DFT results

Crystal; Case; Functional; Remark; Result
HfSiO4 glass; reaction Hf-O + NH3 → Hf-NH2 + H-O of one molecule with one Hf-O bond, at one 2.07 Å bond picked as typical, with the attacked Hf bonded to 6 O, and the leaving O to 1 Si and 2 Hf at angles of 100° and 141° to the bond; r2SCAN+rVV10; "a learned potential made the glass; the attacked bond doesn't fully break"; "computed transition-state band gap at Γ 3.33 eV; computed E_g (supercell, Γ, product state) 4.44 eV"
porous OSG low-k dielectric (SiCOH) with Si:CH3 = 3:2 (represented by Si27C18O45H54); reaction Si-O + H2O → Si-OH + H-O of one molecule with one Si-O bond, at one 1.63 Å bond picked as typical, with the attacked Si bonded to 3 O and 1 C, and the leaving O to 2 Si at an angle of 133° to the bond; PBE0-D3(BJ) on r2SCAN+rVV10 geometries; the glass is a bond-switching model; "computed E_g (Γ point, unreacted cell without the molecule) 7.82 eV; computed supercell band gap at Γ with the unreacted molecule nearby 7.88 eV; computed transition-state band gap at Γ 7.41 eV; computed E_g (supercell, Γ, product state) 7.86 eV"
Hf2Si2O5N2 glass; reaction Hf-N + HF → Hf-F + H-N of one molecule with one Hf-N bond, at one 2 Å bond picked as typical, with the attacked Hf bonded to 5 O and 1 N, and the leaving N to 2 Si and 1 Hf at angles of 100° and 139° to the bond; PBE0-D3(BJ) on r2SCAN+rVV10 geometries; "a learned potential made the glass; the molecule splits at another bond first; the attacked bond doesn't fully break"; computed E_g (supercell, Γ, product state) 5.29 eV
OSG network (SiCOH) of composition Si32C16O48H32 whose bridging units are 25% CH2; reaction Si-O + H2O → Si-OH + H-O of one molecule with one Si-O bond, at one 1.64 Å bond picked as typical, with the attacked Si bonded to 2 O and 2 C, and the leaving O to 2 Si at an angle of 131° to the bond; PBE0-D3(BJ) on r2SCAN+rVV10 geometries; the glass is a bond-switching model; "computed E_g (Γ point, unreacted cell without the molecule) 7.01 eV; computed supercell band gap at Γ with the unreacted molecule nearby 7.03 eV; computed E_g (supercell, Γ, product state) 6.97 eV"
SrTiO3 glass; reaction Ti-O + H2O → Ti-OH + H-O of one molecule with one Ti-O bond, at one 1.8 Å bond picked for a low transition state, with the attacked Ti bonded to 5 O, and the leaving O to 1 Ti and 3 Sr at angles of 94°, 105° and 156° to the bond; PBE0-D3(BJ) on r2SCAN+rVV10 geometries; a learned potential made the glass; computed E_g (Γ point, unreacted cell without the molecule) 5.25 eV
hydrogenated amorphous silicon carbonitride (SiCN:H) with 21% H (modelled as Si46N32C26H28); reaction Si-N + NH3 → Si-NH2 + H-N of one molecule with one Si-N bond, at one 1.84 Å bond picked for a low transition state, with the attacked Si bonded to 1 N and 3 C, and the leaving N to 3 Si at angles of 84° and 132° to the bond; PBE0-D3(BJ) on r2SCAN+rVV10 geometries; "the glass is a bond-switching model; this glass's gap and easiest reactions may be those of defects"; "computed E_g (Γ point, unreacted cell without the molecule) 4.65 eV; computed supercell band gap at Γ with the unreacted molecule nearby 4.65 eV; computed transition-state band gap at Γ 4.62 eV; computed E_g (supercell, Γ, product state) 4.71 eV"
amorphous carbon-doped silicon oxide (SiCOH) with a methyl/Si molar ratio of unity (represented by Si22C22O33H66); reaction Si-O + NH3 → Si-NH2 + H-O of one molecule with one Si-O bond, at one 1.63 Å bond picked as typical, with the attacked Si bonded to 3 O and 1 C, and the leaving O to 2 Si at an angle of 148° to the bond; PBE0-D3(BJ) on r2SCAN+rVV10 geometries; the glass is a bond-switching model; "computed E_g (Γ point, unreacted cell without the molecule) 7.66 eV; computed supercell band gap at Γ with the unreacted molecule nearby 7.06 eV; computed transition-state band gap at Γ 6.83 eV; computed E_g (supercell, Γ, product state) 7.49 eV"
borophosphosilicate glass (Si28B6P4O75, B:P:Si = 3:2:14); reaction Si-O + H2O → Si-OH + H-O of one molecule with one Si-O bond, at one 1.64 Å bond picked as typical, with the attacked Si bonded to 4 O, and the leaving O to 2 Si at an angle of 128° to the bond; PBE0-D3(BJ) on r2SCAN+rVV10 geometries; the glass is a bond-switching model; "computed E_g (Γ point, unreacted cell without the molecule) 7.81 eV; computed supercell band gap at Γ with the unreacted molecule nearby 7.75 eV; computed E_g (supercell, Γ, product state) 7.72 eV"